{"compound": "PaCoGe", "space_group": "P6_3mc", "method": "r2SCAN", "magnetic moment [μB/atom]": 0.00}